DFT results

Sc3Zr5N8 (#166) was studied in r2SCAN, where its ω_max(Γ) without LO-TO splitting equals 554 cm-1, its minimum optical vibrational frequency equals 170 cm-1 and its root-mean-square vibrational frequency equals 382 cm-1.
Within r²SCAN+U, Li3Ti2V3O10 (#2) is found to have a shear modulus G of 56 GPa and a Young's modulus E of 142 GPa.
Gd4Te7 (#50) was studied in r2SCAN (remark: the magnetic order is undecided), where its max. atomic moment equals 7.06 Bohr magnetons, its μ_0M_s equals 0.00 T, its Fermi-level spin polarization magnitude equals 0.00 % and its lowest energy among non-FM spin configurations, referenced to FM equals -3 meV per magnetic atom.
LaPtAl3 (I4mm) was studied in r2SCAN, where its shear modulus G equals 49 GPa and its Young's modulus E equals 126 GPa.
Within Boltzmann equation in r²SCAN+rVV10, with Hg's mass set to 65.4, HgCdTe2 (#115) (temperature: 300, mass of: Hg, mass: 65.4) is found to have an orientation-averaged phonon thermal conductivity at 300 K from the Boltzmann transport equation using r²SCAN and a modified mass for one element of 1.36 W/m-K, a maximum directional κ_L at 300 K from the r2SCAN phonon Boltzmann transport equation with one element's mass modified of 1.44 W/m-K, a lowest directional κ_L at 300 K (r2SCAN, phonon BTE, mass of one element altered) of 1.31 W/m-K, a κ_L,max/κ_L,min at 300 K (r²SCAN, BTE, mass of one element modified) of 1.10, an isotopically pure average lattice thermal conductivity at 300 K (r2SCAN, BTE, one element's mass changed) of 1.36 W/m-K and a mean fractional linewidth ⟨Γ/ω⟩ at T = 300 K from the phonon BTE (r2SCAN, one element assigned a different mass) of 5.40 %.
The (10-12) surface plane of Ni2HfSb (#194) (NM calculation) was studied in r2SCAN, where its surface energy γ equals 1.64 J/m².
Zr2TaTe6 (#12) was studied in rev-vdW-DF2, where its formation energy equals -0.69 eV/atom.
Within HSE06, Sr2MgH6 (P-3m1) is found to have a calculated E_g of 3.73 eV.
CuTi4Se8 (#216) was studied in r²SCAN+rVV10, where its incompressibility equals 63 GPa.
Within r²SCAN+rVV10, La2Si3O9 (#176) is found to have a calculated density of 4.23 g/cm^3, an energy relative to competing phases of 56 meV/atom and a crystal binding energy relative to isolated atoms of 6.83 eV/atom.
Within Boltzmann equation in PET-MAD, on a structure that the potential relaxed and DFT didn't, ZnIn4P4S (#160) (temperature: 300, grain: 20) is found to have a κ_l,avg (grain size 20 nm, 300 K, MLIP-BTE) of 2.39 W/m-K.
The (112) surface plane of Pd4Au3 (#12) was studied in r2SCAN, where its surface energy γ equals 1.28 J/m².